Simulation summary

r²SCAN+SOC predicts that conduction-band electrons in Ca₅Si₂N₆ in C2/m has a S (300 K, doping 1e+18 cm⁻³) of -566 uV/K, a S (300 K, doping 1e+19 cm⁻³) of -368 uV/K, a S (300 K, doping 1e+20 cm⁻³) of -178 uV/K and a S (300 K, doping 1e+21 cm⁻³) of -48 uV/K. HSE06+SOC predicts that p-type conduction in CsSb₂F₇ in C2/c has a S (300 K, doping 1e+18 cm⁻³) of 618 uV/K, a S (300 K, doping 1e+19 cm⁻³) of 420 uV/K, a S (300 K, doping 1e+20 cm⁻³) of 227 uV/K and a S (300 K, doping 1e+21 cm⁻³) of 62 uV/K. HSE06+SOC gives conduction-band electrons in LaCuOTe in P4/nmm a S (300 K, doping 1e+18 cm⁻³) of -406 uV/K, a S (300 K, doping 1e+19 cm⁻³) of -216 uV/K, a S (300 K, doping 1e+20 cm⁻³) of -116 uV/K and a S (300 K, doping 1e+21 cm⁻³) of -80 uV/K. HSE06+SOC gives p-type conduction in LiAlSe₂ in Pna2₁ a S (300 K, doping 1e+18 cm⁻³) of 501 uV/K, a S (300 K, doping 1e+19 cm⁻³) of 309 uV/K, a S (300 K, doping 1e+20 cm⁻³) of 154 uV/K and a S (300 K, doping 1e+21 cm⁻³) of 54 uV/K. HSE06+SOC predicts that conduction-band electrons in Ag₂O₃ in Fdd2 has a S (300 K, doping 1e+18 cm⁻³) of -573 uV/K, a S (300 K, doping 1e+19 cm⁻³) of -377 uV/K, a S (300 K, doping 1e+20 cm⁻³) of -195 uV/K and a S (300 K, doping 1e+21 cm⁻³) of -56 uV/K. r²SCAN+SOC predicts that electrons in double perovskite LiBa2ReO6 in Fm-3m has a S (300 K, doping 1e+18 cm⁻³) of -609 uV/K, a S (300 K, doping 1e+19 cm⁻³) of -411 uV/K, a S (300 K, doping 1e+20 cm⁻³) of -220 uV/K and a S (300 K, doping 1e+21 cm⁻³) of -74 uV/K. r²SCAN+SOC gives p-type conduction in quaternary Heusler TiFeCoAl (remark: The undoped crystal's own electrons and holes change the coefficient by 10 μV/K or more up to 10¹⁹ per cm³ at 600 K and up to 10²⁰ at 900 K, and the second set's often at heavier doping and lower temperature too. Those values hang on the gap, and on giving electrons and holes the same relaxation time. HSE06 gives these bands a gap of 1.43 eV) a S (300 K, doping 1e+18 cm⁻³) of 525 uV/K, a S (300 K, doping 1e+19 cm⁻³) of 329 uV/K, a S (300 K, doping 1e+20 cm⁻³) of 146 uV/K and a S (300 K, doping 1e+21 cm⁻³) of 39 uV/K. r²SCAN+SOC predicts that conduction-band electrons in ZnGe(PO₄)₂ in C2/m has a S (300 K, doping 1e+18 cm⁻³) of -390 uV/K, a S (300 K, doping 1e+19 cm⁻³) of -200 uV/K and a S (300 K, doping 1e+20 cm⁻³) of -62 uV/K.